Simulation summary

Calculations on the tantalum osmium silicide TaOsSi [Pnma, #62] with r2SCAN yield a bulk modulus of 281 GPa.